Simulation summary

compound, system, theory, remark, result
reaction Ru(C6H6)(tmm)* + O* → Ru(CH2C(CH)CH2)(C6H6)* + OH* on Ru(0001), tmm: trimethylenemethane, harmonic transition-state theory on RPBE//rev-vdW-DF2, -, base-10 logarithm of the per-site forward rate constant in s⁻¹ at 200 °C and unit coverages 0.1; base-10 logarithm of the per-site forward rate constant in s⁻¹ at 300 °C and unit coverages 2.2; base-10 logarithm of the per-site forward rate constant in s⁻¹ at 400 °C and unit coverages 3.7; log10 of the reverse reaction rate per site in s⁻¹ at unit coverages and 300 °C -10.2
Ir(CH₂CHCH₂)(CO)₃* → Ir(CO)₃* + CH₂CHCH₂* on Al/Ir-terminated IrAl(110), -, harmonic transition-state theory on optB88-vdW//rev-vdW-DF2, the same calculation in rev-vdW-DF2 missed its lab check on barriers, "base-10 logarithm of the forward reaction rate constant in s⁻¹ at 200 °C 10.3; base-10 logarithm of the forward reaction rate constant in s⁻¹ at 300 °C 10.9; base-10 logarithm of the forward reaction rate constant in s⁻¹ at 400 °C 11.4; log10 of the reverse reaction rate per site in s⁻¹ at unit coverages and 300 °C 6.3; log10 γ at 300 °C, γ = reaction probability per gas-surface collision 0.0"